Simulation summary

Compound, Case, Functional, Remark, Result
non-crystalline In–Ga–Zn oxide with [In]:[Ga]:[Zn] = 5:1:3, "O atom (bonded to 2 In and 2 Zn; to 3 In and 1 Zn without the defect; 1.59 Å from the defect) at an O vacancy with one H 3.7 Å away (charge +1; as H on metal; the missing O was bonded to 3 In and 1 Zn; the metals nearest to the vacant site are Zn at 1.6 Å, In at 2.1 Å, In at 2.6 Å, Zn at 3.0 Å and In at 3.0 Å)", r2SCAN, such values missed their lab check; a learned potential made the glass, C_Q(¹⁷O) 4.14 MHz; EFG asymmetry parameter η 0.84
clean Mo(110), "C atom (bonded to 2 H, C and P) of intact adsorbed BuPO3H2, coverage 0.65 × 10¹⁴ cm⁻²", RPBE ΔSCF on r²SCAN+rVV10 geometries, "its lab check passed, but had no case like this; a charge-transfer final state, so the main line may lie higher", "C 1s core-level binding energy (CLBE, Fermi-level reference, aligned to one measured peak) 286.12 eV"